First-principles data

- a-InGaZnO₄ cooled at a rate of 3 × 10¹² K/s, Zn atom (neighbours O at 1.87, 1.89 and 1.97 Å; nearest metal Ga at 2.95 Å; 2.3 Å from the defect) at an O vacancy (charge +2; the missing O was bonded to 1 In, 1 Ga and 1 Zn; nearest metals Zn at 2.3 Å, Zn at 2.8 Å, Ga at 3.0 Å, Ga at 3.0 Å and In at 3.2 Å): r2SCAN (remark: not checked against measurements; a learned potential made the glass; without the cell's charged background, about 0.2 eV higher per unit of positive charge; with the core hole its sign may differ) initial-state Zn 1s core-level binding energy shift relative to the Zn average in the defect-free film 1.29 eV, initial-state chemical shift of the Zn 1s XPS binding energy from the same atom's defect-free value 1.01 eV